rMS-RPBEl gives Ge3Si4C3 [R3m] (+3% uniaxial strain along [11-20]) a theoretical band gap E$_{g}$ of 0.0 eV.
HSEsol gives monoclinic GaSbSe$_{3}$ [Cc] a theoretical band gap E$_{g}$ of 1.4 eV.
HISS predicts that Mo4Ag3 [Fmmm] has a theoretical band gap E$_{g}$ of 0.0 eV.
HSE06 gives YAl2GaN4 [Cmmm] a theoretical band gap E$_{g}$ of 3.3 eV.
HSE06 gives KAu2As [Cmcm] a theoretical band gap E$_{g}$ of 1.4 eV.
optB88-vdW predicts that cubic C$_{12}$O$_{12}$Ru$_{4}$S$_{4}$ [I$\bar{4}$3m] has a theoretical band gap E$_{g}$ of 2.5 eV.
PBEsol+DMFT gives V5Ru4Co [P4/mmm] a theoretical band gap E$_{g}$ of 0.0 eV.
r2SCAN+D3(BJ) predicts that orthorhombic C$_{13}$H$_{6}$F$_{3}$I$_{2}$N [P2$_{1}$2$_{1}$2$_{1}$] (under an applied pressure of 6 GPa) (remark: doubtful: the cell isn't fully relaxed) has a theoretical band gap E$_{g}$ of 1.8 eV.
evGW0@r2SCAN gives orthorhombic MoF$_{6}$ (uniaxially strained by +1.5% along [001]) a theoretical band gap E$_{g}$ of 8.2 eV.
HSE06+D3 predicts that trigonal SiP$_{2}$O$_{6}$F$_{2}$ [P$\bar{3}$] (+1.5% equibiaxial strain in (0001), other strain components zero) has a theoretical band gap E$_{g}$ of 8.4 eV.
HSE06 gives monoclinic CaTiGe$_{2}$O$_{7}$ [C2] (biaxial ε$_{∥}$ = +0.5%, (001) plane) a theoretical band gap E$_{g}$ of 5.0 eV.
r2SCAN+SOC gives Sc4RuIr [I422] (at 4 GPa) a theoretical band gap E$_{g}$ of 0.0 eV.
HSE06 gives NaCl-type CdS (biaxial ε$_{∥}$ = -3%, (110) plane) a theoretical band gap E$_{g}$ of 1.0 eV. As measured, unstrained CdS (wurtzite, P63mc) has a band gap of 2.41 eV (300 K).
HISS+SOC predicts that monoclinic Li$_{4}$LuSc$_{3}$Te$_{8}$ [C2/m] has a theoretical band gap E$_{g}$ of 1.2 eV.
optB86b-vdW predicts that cubic TaS$_{2}$ [Pa$\bar{3}$] has a theoretical band gap E$_{g}$ of 0.0 eV.
HSE06 gives orthorhombic CsKAs$_{3}$ [Fmmm] a theoretical band gap E$_{g}$ of 0.8 eV.
r2SCAN+rVV10 gives monoclinic Na$_{3}$Mn$_{2}$BiO$_{6}$ [C2/m] (under an applied pressure of 5 GPa) a theoretical band gap E$_{g}$ of 1.2 eV.
HISS predicts that monoclinic AuAl [P2$_{1}$/m] (uniaxially strained by +1.5% along [001]) has a theoretical band gap E$_{g}$ of 0.0 eV. As measured, unstrained AuAl (monoclinic B31, P21/m) has a band gap of 0 eV (metallic, no gap).
HSE06 gives monoclinic Mg$_{2}$Pb$_{3}$GeSn$_{2}$S$_{8}$ [C2/m] a theoretical band gap E$_{g}$ of 0.4 eV.
HISS predicts that trigonal Zr$_{6}$CO$_{2}$ [P$\bar{3}$1m] (in the Ti$_{6}$CO$_{2}$ lattice) has a theoretical band gap E$_{g}$ of 0.0 eV.
optB86b-vdW gives rhombohedral In$_{3}$Se$_{4}$ [R$\bar{3}$m] a theoretical band gap E$_{g}$ of 0.0 eV. Measurements on In3Se4 (phase not stated) find an optical gap of 0.55 eV (approximate, self-doped n-type).
GFN1-xTB (tight binding) predicts that orthorhombic Mo$_{3}$WS$_{8}$ [Imm2] has a theoretical band gap E$_{g}$ of 1.3 eV.
r2SCAN+D4 gives trigonal In$_{5}$GaSb$_{6}$ [P3m1] a theoretical band gap E$_{g}$ of 0.0 eV.
SOGGA gives orthorhombic TaRh [Pmma] a theoretical band gap E$_{g}$ of 0.0 eV. As measured, TaRh (phase not stated) has a band gap of 0 eV (a metal, no gap).